First-principles data

## an extra O atom in amorphous Cu50Ta50, mean over cells, without zero-point energy
PBEsol on rescaled r2SCAN geometries results
remark: not checked against measurements; for H in metallic glasses such barriers are mostly above the measured ones; a learned potential made the glass
permeation activation energy (per atom, referenced to gas-phase triplet O2): -2.22 eV